compound  system  method  remark  result
oxygen vacancy with 2 incorporated hydrogen atoms near the interface of amorphous SiO₂ on amorphous InGaZnO₄  5.6 Å into the amorphous SiO2 from interface 1  TASK  one site in one model; a metastable level in HSE06; the same calculation in HSE06 missed its lab check  thermodynamic charge-state transition energy (+1/0) measured from the valence band top of amorphous InGaZnO₄ 2.28 eV
missing O atom with N added, near the boundary of amorphous Al₂O₃ on amorphous InGaZnO₄  0.2 Å into the amorphous InGaZnO4 from interface 1  r2SCAN  one site in one model; a metastable level in HSE06; the glass itself may hold the carrier; includes a wider rearrangement of the stack; the same calculation in HSE06 missed its lab check  thermodynamic charge-state transition energy (+4/+3) measured from the valence band top of amorphous InGaZnO₄ 1.10 eV; thermodynamic charge-state transition energy (+3/+2) measured from the valence band top of amorphous InGaZnO₄ 0.74 eV